First-principles data

Ta in Im-3m, Al migration by the vacancy mechanism, path: the lowest for long-range travel, on Ta's site, paired with a vacancy of Ta by RPBE => E_m 0.80 eV